First-principles data

When interstitial O in amorphous In2O3 (at a site where it rests at charge 0 as a peroxide ion, with O bonded to In at 2.23 Å, In at 2.31 Å, In at 2.49 Å, and O bonded to In at 2.16 Å, In at 2.43 Å) is calculated with DD-PBE0 (remark: a learned potential made the glass; not checked against measurements, and a related check on crystals missed; a single hole may be bound too weakly; one site in one model), the (0/−1) defect level below the bottom of the conduction band is 0.37 eV, the (−1/−2) defect level below the bottom of the conduction band is 1.03 eV, the (0/−1) defect level above the top of the valence band is 2.18 eV and the (−1/−2) defect level above the top of the valence band is 1.52 eV.
We ran r2SCAN+rVV10 on the reaction [C4H11N]* + HfCl4 → [C4H11N]·HfCl4* at a full inhibitor layer of butylamine (bound by BuNH2 → C4H11N*; 1.7 per nm²) on amorphous Si3N4 with surface densities of 4.3 NH2 and 4.3 NH per nm² (lateral cell area: 1.16 nm²) (remark: not checked against measurements; an unconfirmed saddle; its edge-sharing tetrahedra may be unusually reactive; one patch of a glass that a learned potential made; the reference layer relaxed to a lower form; the slab has a lower form) and found that its apparent activation energy relative to the separated reactants is -0.79 eV and its surface reaction barrier starting from the adsorbed state is 1.58 eV.
We ran ωB97M-V/SMD//B3LYP-D4 on the third intermediate in the aqueous cleavage of the Si-N bond of Si(NH2)2F-NHSiH3 (a cluster model of silicon nitride) by water (helped by HF) (3 further explicit waters, etchant at 1 mol/L, associative path; at this point: adduct) and found that its bond order (Wiberg) of the Si–N linkage to the departing fragment is 0.81, its intrinsic atomic orbital (IAO) charge on the Si center is 1.84 e, its leaving-nitrogen IAO charge is -1.18 e and its Si-O WBO (newly formed bond) is 0.73.
We ran rev-vdW-DF2 on Mo(111): cyclo[C(CHC)CHCHCHCHCH]* → cyclo[C(CC)CHCHCHCHCH]* + H* (remark: not checked against measurements) and found that its reaction energy at infinite separation of the adsorbed species is -0.12 eV.
When Al(hfac)(CH3)2 adsorbed on Rh(111) (hfac: hexafluoroacetylacetonate) is calculated with r2SCAN+rVV10//rev-vdW-DF2 (remark: the same calculation in rev-vdW-DF2 missed its lab check; a bond is so stretched that an adsorbate may be little more than its pieces; some starts fell apart, so it may be short-lived; the slab's lower magnetic state isn't used), the adsorption energy, with more negative values meaning stronger binding is -3.40 eV and the formation energy relative to Al(s), CH4(g), H2O(g), HF(g) and H2(g) is 6.57 eV.
We ran RPBE ΔSCF on r2SCAN+rVV10 geometries on a C atom (bonded to H, C and S, and to Si of the surface; one of 2 alike) of intact adsorbed thiophene on uncovered (111) face of CoSi2 with a terminal silicon–cobalt–silicon trilayer (coverage 0.91 × 10¹⁴ cm⁻²) (remark: its lab check passed, but had no case like this) and found that its C 1s core-level binding energy relative to EF (calibrated against one experimental peak) is 284.54 eV.
We ran PBE0-D3(BJ)//ωB97X-D3(BJ) on the appearance of H⁺ from gaseous WHF2 under electron impact (co-products: WF2 + 2 e⁻) (remark: not checked against measurements; a ground state's spin is unsure) and found that its thermodynamic threshold energy at 0 K is 16.36 eV.
We ran HSE06-D3(BJ)//r2SCAN+rVV10 on the etch reaction MnCl2(s) + Hhfac(g) → MnCl(hfac)(g) + HCl(g) of bulk crystalline MnCl2 in R-3m (remark: only r2SCAN+rVV10 has a lab check's verdict) and found that its ΔE_overall per atom removed is 2.26 eV.
When monoclinic NbTe2 in C2/m (r2SCAN structure, axes b < c < a) is calculated with r2SCAN + Boltzmann transport with a constant mean free path (remark: this method missed its lab check; without dispersion, so weakly bound layers or chains may lie too far apart; the bands' parts of the mean Hall coefficient nearly cancel, so unequal scattering could change even its sign; so anisotropic that a polycrystal's value can lie far from the mean), the direction-averaged ordinary low-field Hall coefficient RH at 295 K (negative for electrons) is 0.590 ×10⁻¹⁰ m³/C.
We ran ωB97M-V//ωB97X-D3(BJ) on the breakup of the free negative ion CoOI⁻ into CoI and O⁻ fragments (remark: not checked against measurements; unsure, as CCSD(T) disagrees) and found that its E_diss at 0 K is 5.31 eV.
When the gas-phase reaction RuO4 + Si(OH)3(Si(OH)3) → RuO2(OSi(OH)3)2 (second reactant: a molecular model of an oxygen vacancy, which is an Si-Si bond; surface modeled: silica) is calculated with PW6B95-D3(BJ)//ωB97X-D3(BJ) (remark: not checked against measurements), the ΔH_rxn at 298 K is -496.0 kJ/mol.
We ran transition-state theory on rev-vdW-DF2//r2SCAN+rVV10 on the reaction Mo(NMe2)4 → C8H23MoN4* + H* (by C-H scission, on the surface's metal atoms; Mo(NMe2)4 = tetrakis(dimethylamido)molybdenum) at a full inhibitor layer of butanethiol (bound by BuSH → C4H9S* + ½ H2; 5.6 per nm²), less one molecule per cell, on pristine TiN(100) (surface cell area 1.78 nm², p = 10 Pa) (remark: not checked against measurements; from a constrained structure, not a true saddle; its electronic state is in doubt; the final products' energy is unknown; the inhibitors move aside, over an unknown barrier; the reference layer relaxed to a lower form; with estimated vibrations) and found that its lg(r_net / s⁻¹) per site, competing pathways excluded, T = 150 °C is -48.2, its lg(r_net / s⁻¹) per site, competing pathways excluded, T = 250 °C is -40.3 and its lg(r_net / s⁻¹) per site, competing pathways excluded, T = 350 °C is -34.9.